{"compound": "tetragonal WTi₃CN₃", "space_group": "No. 123", "method": "SevenNet-l3i5 (machine-learned potential)", "remark": "without LO-TO splitting", "highest optical phonon frequency at Γ [cm-1]": 549}